DFT results

Within GGA-PBE, rhombohedral ScBiMn2O6 (#146) ([0001] axis strained by +3.6%, remaining dimensions unchanged) is found to have a net spin moment of 0.80 μB per atom.

orthorhombic Eu2Cu2RuP4 (#72) was studied in PBE+U, where its net spin moment equals 0.00 μB per atom.